First-principles data

Formula & Symmetry & System & Theory & Remark & Result \\
\hline
Ba2TcSe4 & I4/mmm & - & PBEsol & - & density of states within about 0.2 eV of the Fermi level 0.643 states/eV per atom \\
V$_3$Al & P4/mmm, No. 123 & - & PBEsol & - & volume 13.5 Å³ per atom \\
FrKLuAgCl6 & F-43m & - & SCAN & - & calculated band gap 4.02 eV \\
Ag3In & I4/mmm & +0.8% uniaxial strain along [001] & PBEsol & - & density of states within about 0.2 eV of the Fermi level 0.296 states/eV per atom; mean Fermi velocity 12.39 10⁵ m/s; energy relative to the unstrained cell 0.249 meV/atom; uniaxial stress, positive in tension 0.293 GPa \\
Cs3KPd2H4 & Amm2 & - & PET-MAD-S 1.6+D3(BJ) (machine-learned potential) & - & bulk modulus 16 GPa \\
rhombohedral BiAlO$_3$ & - & - & LDA & - & calculated smallest direct gap 3.027 eV \\
Ba$_2$MnS$_4$ & Fmmm, No. 69 & - & BEEF-vdW & not the ground state & density of states within about 0.4 eV of the Fermi level 0.669 states/eV per atom; largest spin moment on one atom 3.001 μB \\
La$_2$Rh$_4$CoAs$_3$ & P$\bar{4}$m2, No. 115 & - & PBEsol & - & net magnetic moment 0.21 μB per atom \\